First-principles data

ordered CdTe0.5Se0.5 [P-4m2], biaxial ε_∥ = -1.2%, (110) plane
functional: r2SCAN meta-GGA
electron effective mass: 0.09 m_e

Sc2AlGaO6 [Cm]
functional: MACE-MPA-0 (machine-learned potential)
atomic volume: 11 Å³/atom

InBNP [P3m1]
functional: MACE-MPA-0 (machine-learned potential)
bulk elastic modulus: 76 GPa

BiFe2AlO6 [R3], -2.4% biaxial strain in the (0001) plane
functional: DFT (PBE)
cell length a: 5.131 Å
lattice constant c: 14.52 Å
theoretical density: 6.676 g/cm^3
mean nearest-neighbour (NN) spacing: 1.963 Å
minimum first-shell distance around Al: 1.938 Å
maximum first-shell bond length around aluminum: 1.940 Å